First-principles data

compound, system, method, remark, initial-state oxygen 1s core-electron binding energy minus its mean value in the film without defects [eV], "O 1s BE shift (initial state only, same atom, defective minus pristine) [eV]"
"In-Ga-Zn oxide (amorphous, 1:1:2 metal atomic ratio)", "O atom (bonded to 2 Ga and 1 Zn; 3.24 Å from the defect) at an O vacancy (charge 0; the missing O was bonded to 2 Ga and 1 Zn; nearest metals Ga at 1.5 Å, Ga at 1.7 Å, Zn at 2.0 Å, Zn at 3.5 Å and Ga at 3.6 Å)", r2SCAN, not checked against measurements; a learned potential made the glass; with the core hole its sign may differ, 0.66, 0.10
"indium gallium oxide (amorphous, 1 In per 2 Ga)", "O atom (bonded to 2 In and 1 Ga; 1.82 Å from the defect) at interstitial H (charge -1; as a hydroxyl; nearest metals Ga at 2.4 Å, Ga at 2.4 Å, Ga at 2.5 Å, In at 2.6 Å and Ga at 3.1 Å)", r2SCAN, "not checked against measurements; a learned potential made the glass; metals trap two of the electrons, and in HSE06 such forms are almost never as stable as charge +1; includes a lasting rearrangement of the glass; without the cell's charged background, about 0.2 eV higher per unit of positive charge; with the core hole its sign may differ", -0.25, 0.26
amorphous In-Ga-Zn oxide (In:Ga:Zn = 3:2:1), "O atom (bonded to 3 In and 1 Zn; 2.95 Å from the defect) at an O vacancy holding one H (charge -1; as H on metal; the missing O was bonded to 2 In, 1 Ga and 1 Zn; nearest metals Ga at 1.6 Å, In at 2.1 Å, In at 2.2 Å, Zn at 2.9 Å and Zn at 3.0 Å)", r2SCAN, "not checked against measurements; a learned potential made the glass; it may ionize in a larger cell; metals trap two of the electrons, and in HSE06 such forms are almost never as stable as charge +1; without the cell's charged background, about 0.2 eV higher per unit of positive charge; with the core hole its sign may differ", -0.64, -0.19
"In-Ga-Zn oxide (amorphous, 2:3:1 metal atomic ratio)", "O atom (bonded to 2 In and 1 Ga; 3.50 Å from the defect) at an O vacancy holding one H (charge -1; as H on metal; the missing O was bonded to 1 In and 2 Ga; nearest metals Ga at 1.7 Å, In at 1.8 Å, Ga at 2.1 Å, Ga at 3.0 Å and Ga at 3.5 Å)", r2SCAN, "not checked against measurements; a learned potential made the glass; the structure isn't a minimum in HSE06; metals trap two of the electrons, and in HSE06 such forms are almost never as stable as charge +1; includes a lasting rearrangement of the glass; without the cell's charged background, about 0.2 eV higher per unit of positive charge; with the core hole its sign may differ", -0.12, -0.20
amorphous Ga-Zn oxide (Ga:Zn = 1:5), "O atom (bonded to 4 Zn; 3.13 Å from the defect) at an O vacancy (charge +2; the missing O was bonded to 1 Ga and 3 Zn; nearest metals Zn at 2.3 Å, Zn at 2.4 Å, Zn at 2.5 Å, Ga at 3.1 Å and Zn at 3.4 Å)", r2SCAN, "not checked against measurements; a learned potential made the glass; includes a lasting rearrangement of the glass; without the cell's charged background, about 0.2 eV higher per unit of positive charge; with the core hole its sign may differ", 0.28, 0.26
low-density amorphous InGaZnO4 (4.75 g/cm³), "O atom (bonded to 1 Ga and 2 Zn; 3.12 Å from the defect) at two interstitial H from a split H2 (charge 0; as one H on metal and a hydroxyl; the metals nearest to either H are Zn at 1.6 Å, Ga at 2.5 Å, Zn at 2.5 Å, Ga at 3.2 Å and In at 3.7 Å)", r2SCAN, not checked against measurements; a learned potential made the glass; with the core hole its sign may differ, -0.24, -0.16
amorphous In2O3, "O atom (bonded to 4 In; 2.88 Å from the defect) at interstitial H (charge +1; as a hydroxyl; nearest metals In at 2.5 Å, In at 2.6 Å, In at 2.7 Å, In at 2.8 Å and In at 3.0 Å)", r2SCAN, "not checked against measurements; a learned potential made the glass; without the cell's charged background, about 0.2 eV higher per unit of positive charge; with the core hole its sign may differ", 0.25, 0.01
amorphous In-Zn oxide (In:Zn = 1:5), "O atom (bonded to 4 Zn; 3.36 Å from the defect) at an O vacancy with one H 2.2 Å away (charge -1; as H on metal; the missing O was bonded to 4 Zn; the metals nearest to the vacant site are Zn at 1.6 Å, Zn at 1.6 Å, Zn at 1.9 Å, Zn at 2.3 Å and Zn at 3.4 Å)", r2SCAN, "not checked against measurements; a learned potential made the glass; it may ionize in a larger cell; metals trap two of the electrons, and in HSE06 such forms are almost never as stable as charge +1; without the cell's charged background, about 0.2 eV higher per unit of positive charge; with the core hole its sign may differ", -0.06, -0.03
amorphous Ga2O3, "O atom (bonded to 4 Ga; to 3 Ga without the defect; 2.88 Å from the defect) at an O vacancy holding two H (charge +2; as one H on metal and a hydroxyl; the missing O was bonded to 3 Ga; nearest metals Ga at 1.8 Å, Ga at 1.8 Å, Ga at 2.3 Å, Ga at 2.9 Å and Ga at 3.3 Å)", r2SCAN, "not checked against measurements; a learned potential made the glass; without the cell's charged background, about 0.2 eV higher per unit of positive charge; with the core hole its sign may differ", -0.01, 0.59
amorphous In-Zn oxide (In:Zn = 5:1), "O atom (bonded to 3 In and 1 Zn; to 2 In and 1 Zn without the defect; 2.93 Å from the defect) at interstitial H (charge -1; as a hydroxyl; nearest metals Zn at 2.4 Å, In at 2.6 Å, In at 2.9 Å, In at 3.0 Å and In at 3.0 Å)", r2SCAN, "not checked against measurements; a learned potential made the glass; the structure isn't a minimum in HSE06; it may ionize in a larger cell; metals trap two of the electrons, and in HSE06 such forms are almost never as stable as charge +1; includes a lasting rearrangement of the glass; without the cell's charged background, about 0.2 eV higher per unit of positive charge; with the core hole its sign may differ", -0.15, -0.42
"gallium zinc oxide (amorphous, 1 Ga per 1 Zn)", "O atom (bonded to 2 Ga and 1 Zn; to 1 Ga and 2 Zn without the defect; 3.83 Å from the defect) at an O vacancy (charge +2; the missing O was bonded to 2 Ga and 1 Zn; nearest metals Ga at 2.0 Å, Ga at 2.1 Å, Zn at 2.1 Å, Ga at 2.2 Å and Ga at 3.2 Å)", r2SCAN, "not checked against measurements; a learned potential made the glass; includes a lasting rearrangement of the glass; without the cell's charged background, about 0.2 eV higher per unit of positive charge; with the core hole its sign may differ", 0.20, 0.51
"In-Ga-Zn oxide (amorphous, 1:4:1 metal atomic ratio)", "O atom (bonded to 3 Ga; 2.85 Å from the defect) at an O vacancy holding two H (charge 0; as two H on metals; the missing O was bonded to 1 In, 1 Ga and 1 Zn; nearest metals Ga at 1.7 Å, Zn at 2.1 Å, In at 2.3 Å, Ga at 3.3 Å and Ga at 3.7 Å)", r2SCAN, not checked against measurements; a learned potential made the glass; with the core hole its sign may differ, -0.21, 0.08
"In-Ga-Zn oxide (amorphous, 3:1:1 metal atomic ratio)", "O atom (of a hydroxyl; neighbours Zn at 2.01 Å (which has 4 O), Zn at 2.13 Å (4 O), In at 2.28 Å (5 O); H at 1.031 Å; 1.03 Å from the defect) at interstitial H (charge -1; as a hydroxyl; nearest metals Zn at 2.3 Å, In at 2.5 Å, Zn at 2.5 Å, In at 2.7 Å and In at 3.0 Å)", r2SCAN, "not checked against measurements; a learned potential made the glass; metals trap two of the electrons, and in HSE06 such forms are almost never as stable as charge +1; without the cell's charged background, about 0.2 eV higher per unit of positive charge; with the core hole its sign may differ", 0.33, 0.01
"In-Ga-Zn oxide (amorphous, 3:1:2 metal atomic ratio)", "O atom (bonded to 2 In and 2 Zn; 3.04 Å from the defect) at an O vacancy (charge +2; the missing O was bonded to 2 In and 1 Zn; nearest metals Zn at 2.2 Å, In at 2.6 Å, In at 2.6 Å, Zn at 2.9 Å and In at 3.1 Å)", r2SCAN, "not checked against measurements; a learned potential made the glass; without the cell's charged background, about 0.2 eV higher per unit of positive charge; with the core hole its sign may differ", 0.23, 0.54
amorphous Ga-Zn oxide (Ga:Zn = 5:1), "O atom (neighbours Ga at 1.84 Å (which has 4 O), Ga at 1.87 Å (4 O), Ga at 1.97 Å (5 O); 3.14 Å from the defect) at an O vacancy (charge +2; the missing O was bonded to 3 Ga; nearest metals Ga at 1.5 Å, Ga at 2.0 Å, Ga at 2.8 Å, Ga at 3.0 Å and Ga at 3.4 Å)", r2SCAN, "not checked against measurements; a learned potential made the glass; without the cell's charged background, about 0.2 eV higher per unit of positive charge; with the core hole its sign may differ", -0.15, -1.11
"In-Ga-Zn oxide (amorphous, 2:1:2 metal atomic ratio)", "O atom (bonded to 1 In and 3 Zn; 2.88 Å from the defect) at interstitial H (charge +1; as a hydroxyl; nearest metals Zn at 2.5 Å, Ga at 2.5 Å, Zn at 2.5 Å, In at 2.7 Å and In at 2.7 Å)", r2SCAN, "not checked against measurements; a learned potential made the glass; includes a lasting rearrangement of the glass; without the cell's charged background, about 0.2 eV higher per unit of positive charge; with the core hole its sign may differ", -0.03, 0.04
"gallium zinc oxide (amorphous, 2 Ga per 1 Zn)", "O atom (bonded to 2 Ga and 1 Zn; 2.95 Å from the defect) at an O vacancy (charge 0; the missing O was bonded to 2 Ga and 1 Zn; nearest metals Ga at 1.5 Å, Ga at 1.7 Å, Zn at 2.6 Å, Zn at 3.2 Å and Ga at 3.6 Å)", r2SCAN, not checked against measurements; a learned potential made the glass; with the core hole its sign may differ, 0.42, 0.01
"indium gallium oxide (amorphous, 1 In per 5 Ga)", "O atom (bonded to 1 In and 2 Ga; 2.96 Å from the defect) at interstitial H (charge -1; as H on metal; nearest metals Ga at 1.6 Å, Ga at 2.1 Å, In at 2.9 Å, Ga at 3.0 Å and Ga at 3.0 Å)", r2SCAN, "not checked against measurements; a learned potential made the glass; usually not the lowest form at this charge; without the cell's charged background, about 0.2 eV higher per unit of positive charge; with the core hole its sign may differ", -0.21, 0.06
"indium zinc oxide (amorphous, 1 In per 3 Zn)", "O atom (bonded to 1 In and 3 Zn; 2.99 Å from the defect) at an O vacancy (charge +2; the missing O was bonded to 2 In and 1 Zn; nearest metals In at 2.4 Å, In at 2.4 Å, Zn at 2.7 Å, Zn at 3.0 Å and Zn at 3.4 Å)", r2SCAN, "not checked against measurements; a learned potential made the glass; without the cell's charged background, about 0.2 eV higher per unit of positive charge; with the core hole its sign may differ", -0.14, -0.25
amorphous In-Ga-Zn oxide (In:Ga:Zn = 1:1:4), "O atom (bonded to 1 In and 3 Zn; 3.01 Å from the defect) at interstitial H (charge -1; as H on metal; nearest metals Zn at 1.6 Å, Zn at 1.7 Å, In at 2.9 Å, In at 2.9 Å and Zn at 3.0 Å)", r2SCAN, "not checked against measurements; a learned potential made the glass; usually not the lowest form at this charge; without the cell's charged background, about 0.2 eV higher per unit of positive charge; with the core hole its sign may differ", 0.33, 0.04
"In-Ga-Zn oxide (amorphous, 4:1:1 metal atomic ratio)", "O atom (bonded to 1 In, 1 Ga and 1 Zn; to 1 In, 1 Ga and 2 Zn without the defect; 3.44 Å from the defect) at interstitial H (charge -1; as H on metal; nearest metals Zn at 1.6 Å, In at 2.4 Å, Ga at 2.9 Å, In at 3.0 Å and In at 3.0 Å)", r2SCAN, "not checked against measurements; a learned potential made the glass; usually not the lowest form at this charge; without the cell's charged background, about 0.2 eV higher per unit of positive charge; with the core hole its sign may differ", -0.12, -0.11
amorphous In-Zn oxide (In:Zn = 1:2), "O atom (bonded to 1 In and 3 Zn; 3.52 Å from the defect) at an O vacancy (charge 0; the missing O was bonded to 2 In and 2 Zn; nearest metals Zn at 1.5 Å, Zn at 1.6 Å, In at 2.3 Å, In at 2.6 Å and Zn at 2.9 Å)", r2SCAN, not checked against measurements; a learned potential made the glass; with the core hole its sign may differ, -0.16, 0.06
"In-Ga-Zn oxide (amorphous, 1:3:2 metal atomic ratio)", "O atom (bonded to 1 In, 1 Ga and 2 Zn; 3.63 Å from the defect) at an O vacancy holding one H (charge +1; as H on metal; the missing O was bonded to 2 Ga and 2 Zn; nearest metals Zn at 1.7 Å, Ga at 1.9 Å, Ga at 2.3 Å, Zn at 2.4 Å and Ga at 3.4 Å)", r2SCAN, "not checked against measurements; a learned potential made the glass; without the cell's charged background, about 0.2 eV higher per unit of positive charge; with the core hole its sign may differ", 0.05, 0.39
amorphous In-Ga-Zn oxide (In:Ga:Zn = 5:1:3), "O atom (bonded to 3 In and 1 Zn; 3.21 Å from the defect) at interstitial H (charge +1; as a hydroxyl; nearest metals In at 2.5 Å, In at 2.6 Å, Zn at 2.6 Å, In at 2.7 Å and Zn at 2.7 Å)", r2SCAN, "not checked against measurements; a learned potential made the glass; without the cell's charged background, about 0.2 eV higher per unit of positive charge; with the core hole its sign may differ", 0.37, 0.29